Simulation summary

1. MgSO₃·5H₂O (P1): r2SCAN+rVV10 shear modulus 17 GPa, elastic modulus 45 GPa
2. CrPdGe (P-62m): r²SCAN shear modulus 54 GPa, elastic modulus 144 GPa
3. magnesium tin sulfide (Mg₂SnS₄) (I-42d): r2SCAN+rVV10 shear modulus 24 GPa, elastic modulus 62 GPa
4. lanthanum nickel nitride (La₂NiN₂) (I4/mmm): r²SCAN shear modulus 54 GPa, elastic modulus 141 GPa